HSE06 run on spinel Y2MgS4 finished: calculated energy band gap = 2.77 eV [observed: Y2MgS4 (monoclinic): band gap = 2.38 eV]